1. Hf$_{0.5}$Zr$_{0.5}$O$_2$ with the monoclinic P21/c structure and dual cation substitution by Ca (3.12%) and W (3.12%), σ = 0, single SQS configuration, Hf$_{15}$Zr$_{15}$CaWO$_{64}$: r2SCAN+rVV10 CN_eff(Ca) 6.8, average length of bonds to Ca 2.285 Å, CN_eff(Hf) 6.7, average length of bonds to Hf 2.127 Å, CN_eff(Zr) 6.7, average length of bonds to Zr 2.138 Å
2. Ca-doped polar orthorhombic HfO$_2$ (Pca2₁) with Ca on 6.25% of cation sites and charge-compensating vacancies on 3.12% of O sites, Hf$_{30}$Ca$_2$O$_{62}$ SQS supercell, one configuration, matched to the polar phase's (001) plane at +2% biaxial strain, own lowest-energy orientation: r2SCAN+rVV10 CN_eff(Ca) 5.9, average length of bonds to Ca 2.318 Å, CN_eff(Hf) 6.5, average length of bonds to Hf 2.130 Å, CN_eff(O) 3.3, average length of bonds to O 2.135 Å
3. perovskite SrTiO3 with 6 Ca for Sr and 6 Hf for Ti in 8 formula units, one quasi-random cell, stress-free, space group P1: r2SCAN+rVV10 (remark: not checked against measurements) CN_eff(Ca) 6.9, maximum calcium offset with respect to its site in the ideal structure 0.32 Å, mean Hf–X distance (X = bonded atom) 2.072 Å, minimum bond length around Hf 2.041 Å, CN_eff(Hf) 6, maximum hafnium offset with respect to its site in the ideal structure 0.05 Å